BiTaO4 (Cmmm)
functional: SevenNet-l3i5 (machine-learned potential)
lowest optical-branch frequency at the BZ center (negative for an imaginary mode): -79.78 cm^-1

TaNb3N4 (C2/m)
functional: PET-OMat-S (machine-learned potential)
lowest optical-branch frequency at the BZ center (negative for an imaginary mode): -98.04 cm^-1

GaAlAsSb (P3m1), shear strain of +1.8% between the [1-100] and [0001] directions
functional: DFT-PBEsol
lowest optical-branch frequency at the BZ center (negative for an imaginary mode): 45.54 cm^-1

corundum-type In2O3 (R-3c), +2% biaxial strain in the (0001) plane, other dimensions held
functional: DFT-PBE
lowest optical-branch frequency at the BZ center (negative for an imaginary mode): 110.8 cm^-1

BaSbCl (Cc), +1.5% uniaxial strain along [010]
functional: DFT-PBE
lowest optical-branch frequency at the BZ center (negative for an imaginary mode): 25.90 cm^-1

HfTiO4 (P-4m2)
functional: CHGNet 0.3.0 (machine-learned potential)
lowest optical-branch frequency at the BZ center (negative for an imaginary mode): -109.5 cm^-1

Pr2SnAu2 (P4/mbm)
functional: PET-OMat-S (machine-learned potential)
lowest optical-branch frequency at the BZ center (negative for an imaginary mode): 41.44 cm^-1

B2AsSb (P-4m2), -2% (001) biaxial strain
functional: DFT-PBE
lowest optical-branch frequency at the BZ center (negative for an imaginary mode): 155.0 cm^-1

ZrPtS2Se2 (P2/m)
functional: PBE+D3(BJ)
lowest optical-branch frequency at the BZ center (negative for an imaginary mode): -124.7 cm^-1

MgZn3O4 (I-42m), +3% (100) biaxial strain
functional: DFT-PBE
lowest optical-branch frequency at the BZ center (negative for an imaginary mode): 131.9 cm^-1

beta-SiC, uniaxial [001] strain of -1%
functional: DFT-PBE
lowest optical-branch frequency at the BZ center (negative for an imaginary mode): 778.4 cm^-1

D022 VAl3, +3.6% (001) biaxial strain
functional: PET-MAD-S 1.6 (machine-learned potential)
lowest optical-branch frequency at the BZ center (negative for an imaginary mode): 244.1 cm^-1

InGaSe2 (P-3m1), -1.2% (0001) biaxial strain
functional: PBE+D3(BJ)
lowest optical-branch frequency at the BZ center (negative for an imaginary mode): 16.52 cm^-1

ZrO2 (P42/nmc), [001] axis strained by +2.4%, remaining dimensions unchanged
functional: DFT-PBEsol
lowest optical-branch frequency at the BZ center (negative for an imaginary mode): 91.10 cm^-1

Al2PAs (P3m1), +1.5% biaxial strain in the (0001) plane
functional: DFT-PBEsol
lowest optical-branch frequency at the BZ center (negative for an imaginary mode): 49.46 cm^-1
relative permittivity ε_r (electronic contribution, averaged over directions): 8.994
mean long-wavelength refractive index: 2.999
optical anisotropy Δn (n_e − n_o): -0.032

hexagonal BaTiO3, uniaxial [1-100] strain of -1%
functional: rigid-ion Morse (force field)
lowest optical-branch frequency at the BZ center (negative for an imaginary mode): 68.87 cm^-1

Sn2ZrTiO6 (P4mm)
functional: DFT-PBE
lowest optical-branch frequency at the BZ center (negative for an imaginary mode): -52.21 cm^-1
relative permittivity ε_r (electronic contribution, averaged over directions): 6.255
mean long-wavelength refractive index: 2.501
optical anisotropy Δn (n_e − n_o): -0.044

NiSb2 (Pnnm), +0.8% biaxial strain in the (010) plane
functional: DFT-PBEsol
lowest optical-branch frequency at the BZ center (negative for an imaginary mode): 84.81 cm^-1

Mg4SSe3 (P-6m2)
functional: DFT-PBEsol
lowest optical-branch frequency at the BZ center (negative for an imaginary mode): 67.17 cm^-1
relative permittivity ε_r (electronic contribution, averaged over directions): 5.020
mean long-wavelength refractive index: 2.240
optical anisotropy Δn (n_e − n_o): 0.182

Cr3GaP (Pm-3m)
functional: SevenNet-0 (machine-learned potential)
lowest optical-branch frequency at the BZ center (negative for an imaginary mode): -144.5 cm^-1

Mg2AlTaO6 (Fm-3m)
functional: DFT-PBEsol
lowest optical-branch frequency at the BZ center (negative for an imaginary mode): -310.9 cm^-1
relative permittivity ε_r (electronic contribution, averaged over directions): 4.463
mean long-wavelength refractive index: 2.113
optical anisotropy Δn (n_e − n_o): 0.000

Mg2CdCu3O6 (P3m1)
functional: PET-OMat-S (machine-learned potential)
lowest optical-branch frequency at the BZ center (negative for an imaginary mode): -186.5 cm^-1

Sn2STe (P4/mmm), P = 0.5 GPa
functional: DFT-PBE
lowest optical-branch frequency at the BZ center (negative for an imaginary mode): -115.8 cm^-1

cubic CaTiO3 (Pm-3m)
functional: AM05
lowest optical-branch frequency at the BZ center (negative for an imaginary mode): -144.6 cm^-1